Calculated properties

| Formula | Symmetry | Theory | Remark | ΔH$_{mix}$ relative to ScIn$_{2}$Te$_{4}$ (R$\bar{3}$m) and ScIn$_{2}$S$_{4}$ (R$\bar{3}$m) [meV atom⁻¹] |
|---|---|---|---|---|
| In$_{4}$Sc$_{2}$Te$_{5}$S$_{3}$ | Pm | DFT-LDA | doubtful: it includes the strain energy of another functional's geometry | 22.54 |